Simulation summary

Formula	System	Theory	Remark	Work function with the adsorbate [eV]
half-monolayer (2×1) phase of O in triply coordinated sites on Mo(110)	intact adsorbed ZrCp(NMe2)3, coverage 0.89 per nm²	r2SCAN on r2SCAN+rVV10 geometries	at best metastable, as a reacted form is lower	3.59
uncovered (0001) face of ruthenium	intact adsorbed 1,3-dimethylimidazol-2-ylidene, coverage 0.99 per nm²	r2SCAN on r2SCAN+rVV10 geometries	-	3.54